DFT results

Task: estimate the DFT (r2SCAN) result for Ca3ScNBi2 in Immm, no. 71.
Answer: DOS near EF (about ±0.4 eV) 0.052 states/eV per atom

Q: What does vdW-DF2 give for a Mo_Ta center (site 2 of 7) in ordered Ta0.9375Nb0.0625 in Cmmm, no. 65 (substituted fraction x = 1/45)?
A: The DOS near EF (about ±0.4 eV) is 1.339 states/eV per atom.

Q: What does DFT (PBEsol) give for a V_Cu^× center in MgCu2SbS4 in I-42m, no. 121 (32-atom supercell)?
A: The DOS near EF (about ±0.4 eV) is 0.315 states/eV per atom.

Task: estimate the DFT (r2SCAN) result for VSiC2 in P3m1, no. 156.
Answer: DOS near EF (about ±0.4 eV) 0.355 states/eV per atom